With r2SCAN+rVV10, we obtain for the reaction Ge-H* + SiHCl3 → Ge-Cl* + SiH2Cl2 on Ge(100)-(2×1), with one H on each dimer atom (1.28 nm² cell) a bond distance of the new Ge-Cl bond in the final state of 2.19 angstrom.